First-principles data

crystal & symmetry & system & method & shortest Rh–Sb separation, defect charge +1 [angstrom] & Rh off-site displacement, q = +1 [angstrom] \\
\hline
ordered Ga0.5Al0.5Sb & P-4m2 & point defect Rh_Al, an ordered alloy & r2SCAN+rVV10 & 2.55 & 0.02 \\